| crystal | case | theory | remark | result |
|---|---|---|---|---|
| bare Mo(110) | reaction HfCpCl3 → C5H4Cl3Hf* + H* (by C-H scission; HfCpCl3 = trichloro(cyclopentadienyl)hafnium), 1.12 nm² cell | optB88-vdW//r2SCAN+rVV10 | not checked against measurements; other bonds change too | E(adsorbed products) − E(separated reactants), with the surface annealed -3.04 eV |
| a-Al₂O₃ with an OH site density of 7.2 sites/nm² | reaction [C2H5O]* + MoCl5 → Cl* + [C2H5O]MoCl4 at a full inhibitor layer of ethanol (bound by EtOH + OH* → C2H5O* + H2O; 5.4 per nm²), less one molecule per cell,, 1.11 nm² cell | optB88-vdW//r2SCAN+rVV10 | not checked against measurements; in the adsorbed product the ligand only bridges to the surface; one patch of a glass that a learned potential made; the slab has a lower form | ΔE_rxn (separated reactants → adsorbed products) -1.00 eV |
| the reaction RuO(CH2CHCHCH2)* → RuO* + CH2CHCHCH2* on Ru(0001) | - | RPBE//rev-vdW-DF2 | this method puts whole depositions too far uphill | reaction energy E_rxn, non-interacting separate adsorbates -0.06 eV |
| CCHCH(O)CH₂CC* dissociation to CCCH₂CH(O)CC* + H* at the (110) surface of tungsten | - | optB88-vdW//rev-vdW-DF2 | not checked against measurements | reaction energy E_rxn, non-interacting separate adsorbates -0.11 eV |
| splitting of surface-bound H₂O into adsorbed OH and one hydrogen adatom on the silicon-terminated (112) face of tetragonal MoSi₂ precovered with 7.3 oxygen atoms per square nanometer | 1.24 nm² cell | optB88-vdW//rev-vdW-DF2 | not checked against measurements; the surface itself rearranges; the layer rearranges into a lower form than its reference; the layer has a lower arrangement that the search missed; may include a further rebuilding of the surface | reaction energy E_rxn, non-interacting separate adsorbates -1.25 eV |
| reaction C₂H₄(a) → CH₂CH(a) + H(a) on PtSi(011), Si termination, b < a < c axis convention | - | optB88-vdW//rev-vdW-DF2 | not checked against measurements | reaction energy E_rxn, non-interacting separate adsorbates 0.36 eV |
| the reaction AlClF* → AlF* + Cl* on Al/Rh-terminated RhAl(110) | - | optB88-vdW//rev-vdW-DF2 | this method puts whole depositions too far uphill | reaction energy E_rxn, non-interacting separate adsorbates 0.12 eV |
| Si(100)-(2×1), with one F on each dimer atom | etch step (*Si)SiF3 → *SiF + SiF2(g) (SiF2 leaving; once the site has reacted with 2 F2), 1.18 nm² cell | RPBE//r2SCAN+rVV10 | r2SCAN+rVV10 missed its lab check on desorption | reaction energy to the separated products 1.24 eV; E_des of the gaseous product -0.36 eV |
| amorphous WO₃ with an OH density of 4.1 nm⁻², as a model of native W oxide | reaction [C2H3O2]* + Hf(NMe2)4 → NMe2* + [C2H3O2]Hf(NMe2)3 (Hf(NMe2)4 = tetrakis(dimethylamido)hafnium) at a full inhibitor layer of acetic acid (bound by AcOH + OH* → C2H3O2* + H2O; 3.4 per nm²), less one molecule per cell,, 1.46 nm² cell | r2SCAN+rVV10 | not checked against measurements; may be too low, as electrons probably enter the slab's coarsely sampled conduction band; one patch of a glass that a learned potential made | ΔE_rxn (separated reactants → adsorbed products) -1.88 eV; reaction energy from the separated reactants to the separated products -1.17 eV |
| the reaction AlFI* → AlF* + I* on Al-terminated Al3Ti(110) | - | rev-vdW-DF2 | this method puts whole depositions too far uphill | reaction energy E_rxn, non-interacting separate adsorbates 0.29 eV |
| the reaction CCN* → C2* + N* on Ni-terminated δ-Ni2Si(100) (axes b < a < c) | - | optB88-vdW//rev-vdW-DF2 | not checked against measurements | reaction energy E_rxn, non-interacting separate adsorbates 0.22 eV |
| Si(001)-(2×1), bare except at the reaction site | reaction H* + H* → H2(g) (recombinative desorption) at facing atoms of two dimer rows (Si-H and Ge-H), 2.36 nm² cell | RPBE//r2SCAN+rVV10 | not checked against measurements; a bare dimer is flat rather than buckled in some state; a state with two lone dangling bonds may have a lower, spin-polarized form | reaction energy to the separated products 0.79 eV |